Calculated properties

According to rev-vdW-DF2, an adsorbed Ru atom on O-covered Ru(10$\bar{1}$5) (O coverage 11.8 nm⁻²) (in-plane cell area 1.35 nm²) (remark: the layer rearranges into a higher form than its reference, and a lower one may exist; the search may have missed a lower arrangement of the layer) has a shortest bond from adsorbate Ru to surface Ru of 2.52 Å.